Computed values

At the r²SCAN level, NaCr3V2Se8 [C2/m] shows a magnitude of C$_{Q}$(V) of 2.19 MHz and a position of the highest-frequency peak in the vanadium NQR spectrum of 0.443 MHz.
According to r²SCAN, Zn$_{2}$CuNiLa [Imm2, #44] has a magnitude of C$_{Q}$(Ni) of 11.9 MHz, a position of the highest-frequency peak in the nickel NQR spectrum of 5.95 MHz, a principal EFG component V$_{zz}$ at the Cu site of -1.52 ×10²¹ V/m², a η$_{Q}$(Cu) of 0.16, a magnitude of C$_{Q}$(Cu) of 8.09 MHz and a position of the highest-frequency peak in the copper NQR spectrum of 4.06 MHz.